stannite Cu2CdGeTe4, Mg dopant on a Cu site, at the chemical potential limit most favorable to the defect
functional: r2SCAN+rVV10 with HSE06 band edges
formation energy with Fermi level at valence band top (charge +1): 0.19 eV
formation energy with Fermi level at valence band top (charge 0): 0.85 eV

double perovskite strontium magnesium tungstate (space group I4/m), (001) surface plane, top layer Sr2O2, then MgWO4, from the bulk band edges
functional: HSE06
ionization potential: 5.44 eV